Formula; Symmetry; System; Method; Result
scandium manganese germanide ScMnGe; P-62m, #189; -; r2SCAN; "vibrational free energy at 50 K 34 meV atom⁻¹; vibrational free energy at 100 K 31 meV atom⁻¹; vibrational free energy at 200 K 15 meV atom⁻¹; vibrational free energy at 298 K -12 meV atom⁻¹; vibrational free energy at 600 K -136 meV atom⁻¹; vibrational free energy at 1000 K -360 meV atom⁻¹"
Ca2GeB2O7; P-421m, #113; -; r2SCAN; "vibrational free energy at 50 K 92 meV atom⁻¹; vibrational free energy at 100 K 91 meV atom⁻¹; vibrational free energy at 200 K 86 meV atom⁻¹; vibrational free energy at 298 K 74 meV atom⁻¹; vibrational free energy at 600 K 8 meV atom⁻¹; vibrational free energy at 1000 K -131 meV atom⁻¹"
bismuth gallium oxide BiGaO3; R3c, #161; 300 K; r2SCAN; "phonon frequency below which 50% of the heat is carried 45 cm-1; phonon frequency below which 90% of the heat is carried 182 cm-1"
Ti-Pd-Zn compound Ti4PdZn; P4/mmm, #123; -; r2SCAN; "superconducting gap Δ 0.056 meV; superconducting London penetration depth 65 nm; coherence length in the superconducting state 880 nm; renormalized Sommerfeld coefficient γ0(1 + λep) 14 mJ/(K² mol of formula units); N_↑(EF) + N_↓(EF) 0.72 per eV per atom; Drude plasma energy 3.6 eV"